First-principles data

r2SCAN molecular dynamics predicts that the recoil ejection of SiF3 from the surface of H/Si(100)-(2×1) (1 H per dimer atom) + HF (2.5 nm⁻²) (single trajectory, recoil energy 4.07 eV, whole SiF3 group kicked along the outward surface normal, 1 Si–Si bond to the surface, group's Si atom 0.93 Å below the topmost atom, 1.18 nm² cell, 0 K) has a greatest force pulling the SiF3 back of 2.01 eV/Å, a rise of the SiF3 at the greatest force of 1.10 Å, an angle of its flight from the normal (as the SiF3 comes clear) of 32 degrees, a kinetic energy of its lateral motion (as the SiF3 comes clear) of 0.12 eV, a kinetic energy of its rotation and vibration (as the SiF3 comes clear) of 0.15 eV and a kinetic energy of the slab (as the SiF3 comes clear) of 0.52 eV.